First-principles data

Compound, Case, Functional, Remark, QCC C_Q for In-115 [MHz]
"InGaZnO₄ (amorphous, quench rate = 3 K/ps)", "In atom (bonded to 4 O; to 5 O without the defect; 2.29 Å from the defect) at an O vacancy (charge +2; the missing O was bonded to 3 In; nearest metals In at 2.2 Å, In at 2.3 Å, In at 2.4 Å, Zn at 2.8 Å and Ga at 3.4 Å)", LAK on r2SCAN geometries, "such values missed their lab check, which had only other elements; a learned potential made the glass; includes a lasting rearrangement of the glass; the sign means little, as η is near 1", 187